Calculated properties

GGA-PBEsol predicts that the band of the bend of OH bonded to Si (mixed with the Si-O stretch of OH bonded to Si; the lower in wavenumber of 2 such; 3 modes per cell) at the reacting site before the step O-MoOCl3* + H → O-MoOCl2* + HCl (earlier: MoOCl4 binds at O-H and loses Cl as HCl) on α-cristobalite SiO2(101) surface with 4.9 single silanol groups per nm² (in-plane cell area of 1.6 nm²) (remark: such values missed their lab check in r2SCAN+rVV10) has a harmonic wavenumber (intensity-weighted mean) of 874 cm-1.